DFT results

Compound	Space group	Method	Remark	Formation enthalpy [eV atom⁻¹]
ordered Mg0.25Zn0.75S	P-43m	LDA	doubtful: it includes the strain energy of another functional's geometry	-1.03